Calculated properties

Ag2 Ca1 P2 Sr1 in P-3m1, #164 by DFT (LDA) → mean atomic volume 21 A^3/atom
Bi1 Ru3 Sb1 Ti2 in R3m, #160, superlattice period 1 + 1 by DFT-PBEsol (remark: doubtful: the gap is so narrow that the bands may be inverted) → electron effective mass 0.65 m_e
As1 S2 Sc3 in Immm, #71 by BEEF-vdW → electronic density of states near the Fermi level (within about 0.4 eV) 0.488 states/eV per atom
C1 Hf1 Nb1 S1 in P-6m2, #187 by PET-OMAD-S (machine-learned potential) → B_0 181 GPa
Ag1 Au1 Fr1 K1 Te2 in P-3m1, #164, superlattice period 2 + 2 by hybrid DFT (HSE06) → mean atomic volume 35 A^3/atom
CaBeSbH in P3m1 by hybrid DFT (HSE06) → cell length a 4.110 Å, c-axis lattice parameter 4.723 Å, density 4.130 g cm⁻³, mean nearest-neighbour distance 1.944 Å, avg. NN distance (Be) 1.456 Å
IrGa2 in C2/m by DFT-PBEsol → electronic density of states near the Fermi level (within about 0.4 eV) 0.264 states/eV per atom
Cu4 Ga2 Mn1 Zn1 in P4/mmm, #123 by AM05 (remark: doubtful: it includes the strain energy of another functional's geometry) → formation enthalpy -0.1 eV atom⁻¹